According to vdW-DF2, Co$_{\mathrm{Pt}}$ (4-fold site) in Sr$_{2}$MnPt$_{3}$Si$_{4}$ [C222, No. 21] (1 in 9) (remark: doubtful) has a D(E) averaged from about 0.4 eV below to about 0.4 eV above E$_{F}$ of 0.589 states/eV per atom, a degree of spin polarisation around E$_{F}$ of -10.76 %, a M$_{tot}$ per cell of 6.49 μB and a highest spin moment of any atom of 2.500 μB.

According to r2SCAN+D3(BJ), Mg$_{\mathrm{In}}$ in Ti$_{2}$InN MAX phase (1 in 8) has a D(E) averaged from about 0.4 eV below to about 0.4 eV above E$_{F}$ of 0.481 states/eV per atom.

At the r2SCAN+SOC level, LaY$_{5}$As$_{6}$ [C2/m, No. 12] shows a D(E) averaged from about 0.4 eV below to about 0.4 eV above E$_{F}$ of 0.085 states/eV per atom.

According to BEEF-vdW, Ir$_{10}$NiPd [I4/mmm, No. 139] has a D(E) averaged from about 0.4 eV below to about 0.4 eV above E$_{F}$ of 1.139 states/eV per atom.

At the TASK level, B$_{\mathrm{i}}^{0}$ in NbPdCu$_{4}$ [F$\bar{4}$3m, No. 216] (24-atom cell) shows a D(E) averaged from about 0.4 eV below to about 0.4 eV above E$_{F}$ of 0.420 states/eV per atom.

At the rVV10 level, B$_{\mathrm{Se}}$ (site 3 of 3) in zirconium triselenide [P2$_{1}$/m, No. 11] (1 in 24) shows a D(E) averaged from about 0.4 eV below to about 0.4 eV above E$_{F}$ of 0.173 states/eV per atom.

According to r2SCAN, Au$_{2}$Sn$_{3}$ [P6$_{3}$/mmc, No. 194] (remark: doubtful) has a D(E) averaged from about 0.4 eV below to about 0.4 eV above E$_{F}$ of 0.374 states/eV per atom.

At the r2SCAN+rVV10 level, Au$_{\mathrm{Pd}}$ in SrPdIn$_{4}$ [P2$_{1}$/m, No. 11] (1 in 4) shows a D(E) averaged from about 0.4 eV below to about 0.4 eV above E$_{F}$ of 0.340 states/eV per atom.